Computed values

We ran DFT (r2SCAN) on Br6CsI3Rb2 (C2/m, #12) and found that its energy of mixing ΔE_mix (reference states: CsIBr2 and RbIBr2, both in space group R-3m) is 0.392 meV atom⁻¹.